At the r2SCAN+rVV10 level, amorphous Hf-Sc-Al-O (cation ratio Hf:Sc:Al = 36:36:28) (remark: a learned potential made the glass) shows a density of 6.033 g/cm³, a Young's modulus of 147 GPa, a mean coordination of the cations of 5.68, a mean bond length of 2.036 Å and a formation energy of -3.62 eV/atom.
At the r2SCAN with HSE06's shift level, amorphous Ta-doped GeO$_2$ (12 cation % Ta) (remark: a learned potential made the glass) shows a calculated Tauc gap of 5.03 eV and a refractive index at 633 nm of 1.679.
According to r2SCAN with HSE06's shift, amorphous Si37Te40Se23 (remark: a learned potential made the glass) has a refractive index at 1550 nm of 2.634.
According to r2SCAN with HSE06's shift, amorphous Al-Y-Si-Hf-O (cation ratio Al:Y:Si:Hf = 55:30:9:6) (remark: a learned potential made the glass) has a calculated Tauc gap of 5.97 eV and a refractive index at 633 nm of 1.796.
At the r2SCAN level, amorphous Hf62La22Y16 oxide (remark: a learned potential made the glass) shows a static dielectric constant of 21.7.
At the r2SCAN+rVV10 level, amorphous Si47Al29Li17Ba7 oxide (remark: a learned potential made the glass) shows a density of 2.840 g/cm³, a Young's modulus of 74.9 GPa, a mean coordination of the cations of 4.32, a mean bond length of 1.886 Å and a formation energy of -3.02 eV/atom.
According to r2SCAN, amorphous Fe45Co34P21 (remark: a learned potential made the glass) has a density of 7.471 g/cm³, a mean coordination of 12.1, a mean bond length of 2.536 Å and a formation energy of -0.137 eV/atom.
At the r2SCAN with HSE06's shift level, amorphous germanium-arsenic-selenium (11 at.% Ge, 12 at.% As and 77 at.% Se) (remark: a learned potential made the glass; this method failed a lab check: Tauc gap, between like materials) shows a calculated Tauc gap of 1.60 eV.
At the r2SCAN level, amorphous iron-cobalt-molybdenum-zirconium (48 at.% Fe, 29 at.% Co, 13 at.% Mo and 10 at.% Zr) (remark: a learned potential made the glass) shows a density of 8.244 g/cm³, a mean coordination of 12.6, a mean bond length of 2.662 Å and a formation energy of 0.125 eV/atom.
According to r2SCAN, amorphous Al$_{27.1}$Si$_8$Y$_{4.8}$O$_{52.9}$N$_{7.2}$ (remark: a learned potential made the glass) has a static dielectric constant of 9.44.
According to r2SCAN, amorphous La-Y-Si-Hf-O (cation ratio La:Y:Si:Hf = 41:28:17:14) (remark: a learned potential made the glass) has a static dielectric constant of 19.0.
According to r2SCAN+rVV10, amorphous gallium-antimony-selenium (24 at.% Ga, 18 at.% Sb and 58 at.% Se) (remark: a learned potential made the glass) has a density of 4.946 g/cm³, a Young's modulus of 26.8 GPa, a mean coordination of 2.95, a mean bond length of 2.520 Å and a formation energy of -0.429 eV/atom.
According to r2SCAN+rVV10, amorphous Si63Al37 oxynitride with 12% N (remark: a learned potential made the glass) has a density of 2.605 g/cm³, a Young's modulus of 107 GPa, a mean coordination of the cations of 4.13, a mean bond length of 1.706 Å and a formation energy of -2.75 eV/atom.
According to HSE06, amorphous silicon-arsenic-tellurium-selenium (11.5 at.% Si, 48 at.% As, 19 at.% Te and 21.5 at.% Se) (remark: a learned potential made the glass) has a calculated gap without tail states of 1.79 eV.
At the r2SCAN level, amorphous Hf$_{25.4}$Si$_{10.4}$O$_{49.4}$N$_{14.8}$ (remark: a learned potential made the glass) shows a static dielectric constant of 16.9.
According to r2SCAN, amorphous Zn66Hf25W9 oxide (remark: a learned potential made the glass) has a static dielectric constant of 15.4.